Simulation summary

* Sn5SSe4 in C2/m, (100) surface, 18.1 Å film: r²SCAN (remark: doubtful: the cells may differ in a second way, such as a distortion that only some of them made, so their differences needn't come from the stated change) work function 4.37 eV
* InSnSb(11-20) surface in P3m1, 6.4 Å film: DFT-LDA work function 4.17 eV
* Ir₂Co₃(110) surface in I4/mmm, 5.6 Å film: HSE (remark: doubtful) work function 4.74 eV
* Cr₂B (dichromium boride), (010)-oriented film, about 7 Å thick, with Fe for the outermost Cr: r²SCAN (remark: doubtful) work function 4.21 eV
* LaPd₂Sn₂(010) surface in C2/m, 10.2 Å film: r²SCAN work function 3.86 eV
* PdCu8, (100) film, about 12 Å thick ({110} on the underlying cubic axes), with Zn for the outermost Cu: HSE work function 3.90 eV
* Nb₂MoZn(110) surface in P4/mmm, 4.6 Å film: GGA-PBEsol work function 4.73 eV
* LaPdNiSb₂(100) surface in P4/nmm, 9.1 Å film: DFT-LDA work function 4.29 eV
* La₃RhAl₃Ge₂(10-10) surface in P-62m, 18.7 Å film: HISS work function 2.66 eV
* Mg₃Y₂Au₄, (10-10)-oriented film, about 8 Å thick (on the ordered crystal's own axes): HSE work function 3.24 eV
* NiAl₅(110) surface in P4/mmm, 9.9 Å film: r2SCAN+rVV10 work function 4.43 eV
* Zr2AuAl2 in P4/mbm, (100) surface, 9.8 Å film: GGA-PBEsol work function 3.83 eV
* Na6CdGe2 in C2/m, (010) surface, 7.8 Å film: vdW-DF-cx work function 2.45 eV
* Ti4Nb3 in I4/mmm, (110) surface, 6.9 Å film: r2SCAN+D3(BJ) work function 4.63 eV
* CaMg4Pd2 in P42/mnm, (001) surface, 6.6 Å film: SCAN+rVV10 work function 3.76 eV
* CuAuO2 in P63/mmc, (10-10) surface, 5.2 Å film: HSE (remark: doubtful) work function 6.28 eV